LAK on r2SCAN geometries predicts that an O atom (neighbours Ga at 1.81 Å (which has 4 O), Zn at 1.94 Å (5 O), Zn at 2.10 Å (4 O); 3.42 Å from the defect) at interstitial H (charge -1; as H on metal; nearest metals Zn at 1.8 Å, In at 1.9 Å, Zn at 2.8 Å, Ga at 3.0 Å and Zn at 3.2 Å) in amorphous In-Ga-Zn oxide (In:Ga:Zn = 1:2:1) (remark: such values missed their lab check; a learned potential made the glass; usually not the lowest form at this charge; includes a lasting rearrangement of the glass; the sign means little, as η is near 1) has a C_Q(¹⁷O) of 3.80 MHz and a η (EFG) of 0.90.